Calculated properties

Crystal  Symmetry  System  Method  Result
L-Mg2NF (110) surface  -  8.9 Å thick film  DFT (r2SCAN)  surface energy 2.30 J/m²
TiN3Cl3  #2  neutral V_Ti, 28-site supercell  rVV10  net spin moment of the cell 2 μB; largest spin moment on one atom 0.401 μB
PdCrP  -  thin film exposing the (10-10) face, around 11 angstroms thick, outermost chromium swapped out for manganese  hybrid DFT (HSE06)  theoretical band gap 0.00 eV
Ni4Zn  I4/m  -  PBEsol+SOC  magnetic moment 0.24 μB per atom
Si4C  #44  neutral V_Si (site 3 of 5), 30-site supercell  OFR2  density of states within about 0.4 eV of the Fermi level 0.079 states/eV per atom
Ni2PdPtGe4  #6  -  DFT (LDA)  density of states within about 0.4 eV of the Fermi level 0.344 states/eV per atom
Pd6Ca2Sb3  #157  Bi_Sb, substitution level 1/9  DFT (r2SCAN)  lattice constant a 7.693 Å; lattice constant c 4.529 Å; mean distance from the doped site to its 5 nearest neighbours 2.699 Å; change in volume per atom 0.607 %
B2 GaCo  #221  Li_Ga, substitution level 1/16  hybrid DFT (HSE06)  density of states within about 0.4 eV of the Fermi level 0.168 states/eV per atom
CdPt2Ca2 (010) surface  #71  5.8 Å thick film  DFT (r2SCAN)  work function 3.60 eV
Hf3TiS4Se4  P-3m1  N substituting for S (site 2 of 2), 1 in 12  r2SCAN+rVV10  substitution energy 1.70 eV
Fe2Si  #164  Sb_Si, doped with 8.33% antimony  HISS  density of states within about 0.4 eV of the Fermi level 0.303 states/eV per atom; spin polarisation near the Fermi level -33.11 %; net spin moment of the cell 57.7 μB; largest spin moment on one atom 3.098 μB
ZrYSb  #139  Bi_Sb, substitution level 1/10  optB88-vdW  density of states within about 0.4 eV of the Fermi level 0.934 states/eV per atom